Computed values

r2SCAN+SOC predicts that a (100)-oriented surface of tetragonal Ir4Al (I4/m, tetragonal) (slab thickness = 9.0 Å) has a work function of 4.87 eV.
HISS predicts that a thin (11-20)-oriented layer of CaPtAl2 (thickness t ≈ 9 Å (ordered-cell indices), Ga substitution at the outermost Al sites) has a work function of 3.95 eV.
DFT-r2SCAN predicts that a (0001)-oriented surface of rhombohedral Pt3Te8 (R-3, rhombohedral) (slab thickness = 10.8 Å) has a work function of 4.77 eV.
DFT-PBEsol gives the (001) surface of VPd (P4/nmm) (11.9 Å film) a work function of 4.94 eV.